Computed values

## Sr2Ca2Cd2As2SbP (Cm)
LAK results
remark: doubtful: it includes the strain energy of another functional's geometry
E_mix (ref. SrCaCdAsSb and SrCaCdAsP, both Cmc21): 17.50 meV/atom